DFT results

a fit to the RPA's screening (on r²SCAN's bands) run on Li6BiH2I (P63/mmc) finished: screening wavenumber = 1.11 Å⁻¹
a fit to the RPA's screening (on r²SCAN's bands) run on AgRb2C3 (R3m) finished: screening wavenumber = 1.15 Å⁻¹
a fit to the RPA's screening (on r²SCAN's bands) run on Al2MgS4 (I-4) finished: screening wavenumber = 1.22 Å⁻¹
a fit to the RPA's screening (on r²SCAN's bands) run on BiSbS2Cl2 (Pmc21) finished: screening wavenumber = 1.23 Å⁻¹